Calculated properties

compound, space group, method, remark, energy of mixing from RbMgSb and AgMgSb in the P4/nmm structure [meV/atom]
RbAgMg2Sb2, P4mm, PET-OMAD-S (machine-learned potential), doubtful: the cell and its end members may not have kept one structure, 56.21